DFT results

compound & space group & case & theory & remark & result \\
\hline
inverse perovskite Sc3InN & - & substitutional Ge on the In site (GeIn), 1 in 7 & DFT-r2SCAN & - & lattice constant a 4.439 Å; mean dopant–neighbour distance over the 12 closest atoms 3.108 Å; relative change in volume per atom -1.067 % \\
Zr3GeO & Cmcm, orthorhombic & - & DFT-r2SCAN & - & ΔEf -1.63 eV per atom \\
CdHg2STe2(100) slab & Imm2, orthorhombic & 11.2 Å film & DFT-PBEsol & - & VBM depth below vacuum 5.03 eV \\
CdHg4Zn2Te7 & Imm2, orthorhombic & substitutional Sb on the Te site (SbTe) (site 3 of 7), 1 in 14 & DFT-HSE06 & doubtful: it includes the strain energy of another functional's geometry & substitutional energy 1.54 eV \\